DFT results

Crystal, Space group, Case, Functional, Remark, Overall reaction energy per atom removed [eV]
FeF3 (bulk), R-3c, etch reaction FeF3(s) + CH4(g) → FeF2(CH3)(g) + HF(g), ωB97M-V//r2SCAN+rVV10, only r2SCAN+rVV10 has a lab check's verdict, 4.07
MnCl2 (bulk), R-3m, etch reaction MnCl2(s) + CNCH3(g) → MnCl2(CNCH3)(g), r2SCAN+rVV10, -, 1.29
α-AlF3(11-20), -, "reaction Al* + 3 F* + 2 Zn(C2H5)2(g) → Al vacancy + AlF(C2H5)2(g) + 2 ZnF(C2H5)(g) at a top Al atom (originally bonded to 5 F), 1.39 nm² cell", ωB97M-V//r2SCAN+rVV10, r2SCAN+rVV10 missed its lab check on which materials etch, 5.41
"CrF3(01-12), fivefold site", -, "reaction Cr* + 3 F* + 2 HNMe2(g) → Cr vacancy + CrF(NMe2)2(g) + 2 HF(g) at a top Cr atom (originally bonded to 5 F), 1.27 nm² cell", HSE06-D3(BJ)//r2SCAN+rVV10, r2SCAN+rVV10 missed its lab check on which materials etch; includes a rearrangement of the surface, 6.71
LaCl3 (bulk), P63/m, etch reaction LaCl3(s) + en(g) → LaCl3(en)(g) (en = ethylenediamine), r2SCAN+rVV10, -, 1.37
bulk ScF3, Pm-3m, etch reaction ScF3(s) + 3 H2O(g) → Sc(OH)3(g) + 3 HF(g), ωB97M-V//r2SCAN+rVV10, only r2SCAN+rVV10 has a lab check's verdict, 5.57
CaF2(111) slab, -, "reaction Ca* + 2 F* + 2 HBr(g) → Ca vacancy + CaBr2(g) + 2 HF(g) at a top Ca atom (originally bonded to 7 F), 1.52 nm² cell", ωB97M-V//r2SCAN+rVV10, r2SCAN+rVV10 missed its lab check on which materials etch, 5.91
hexagonal La2O3(0001) with no adsorbed species, -, "reaction La* + 3 HCl(g) + TMEDA(g) → La vacancy holding 3 H + LaCl3(TMEDA)(g) (TMEDA = tetramethylethylenediamine) at a top La atom (originally bonded to 6 O), 1.20 nm² cell", RPBE//r2SCAN+rVV10, not checked against measurements, -3.03
surface-fluorinated bixbyite Y2O3(111) (F coverage: 3.1 atoms/nm²), -, "reaction Y* + 3 F* + 2 SiH4(g) → Y vacancy + YH2F(g) + 2 SiH3F(g) at a top Y atom (originally bonded to 3 O and 3 F), 1.94 nm² cell", RPBE//r2SCAN+rVV10, r2SCAN+rVV10 missed its lab check on which materials etch, 8.80
"F-covered monoclinic HfO2(-111), 18.3 F atoms/nm²", -, "reaction Hf* + 4 F* + 2 iPrOH(g) → Hf vacancy + HfF2(OiPr)2(g) + 2 HF(g) at a top Hf atom (originally bonded to 6 F; already out on the surface, 6.3 Å from its lattice site), in a rebuilt form of the surface, 1.31 nm² cell", r2SCAN+rVV10, "this method missed its lab check on which materials etch; the surface has many rebuilt forms, and lower ones may exist; the surface is metastable, as it has a lower form", 3.34
NiF2(110) slab, -, "reaction Ni* + 2 F* + 2 HBr(g) → Ni vacancy + NiBr2(g) + 2 HF(g) at a top Ni atom (originally bonded to 5 F), 1.20 nm² cell", rev-vdW-DF2//r2SCAN+rVV10, r2SCAN+rVV10 missed its lab check on which materials etch; its electronic state is in doubt, 2.62
BaF2(111) slab, -, "reaction Ba* + 2 F* + CH3OH(g) → Ba vacancy + BaF(OCH3)(g) + HF(g) at a top Ba atom (originally bonded to 7 F), 1.48 nm² cell", rev-vdW-DF2//r2SCAN+rVV10, r2SCAN+rVV10 missed its lab check on which materials etch, 6.23
non-crystalline HfOF2, -, "reaction Hf* + 4 F* + 4 Zn(C2H5)2(g) → Hf vacancy + Hf(C2H5)4(g) + 4 ZnF(C2H5)(g) at a top Hf atom (originally bonded to 6 F), 1.39 nm² cell", ωB97M-V//r2SCAN+rVV10, r2SCAN+rVV10 missed its lab check on which materials etch; one site of one small amorphous model, 7.96
CuCl(110), -, "reaction Cu* + Cl* + 2 CO(g) → Cu vacancy + CuCl(CO)2(g) at a top Cu atom (originally bonded to 3 Cl), 1.60 nm² cell", RPBE//r2SCAN+rVV10, "not checked against measurements; the whole slab distorted, so it may not be the real surface", -0.58
bulk CuI, F-43m, etch reaction CuI(s) + 2 pyridine(g) → CuI(py)2(g) (py = pyridine), ωB97M-V//r2SCAN+rVV10, only r2SCAN+rVV10 has a lab check's verdict, 0.25
"SnO2(110) (rutile, fluorinated, F coverage 9.3 nm⁻²)", -, "reaction Sn* + 4 F* + HBr(g) → Sn vacancy + SnF3Br(g) + HF(g) at a top Sn atom (originally bonded to 5 O and 1 F), 1.29 nm² cell", r2SCAN+rVV10, this method missed its lab check on which materials etch; sensitive to the slab's thickness, 5.34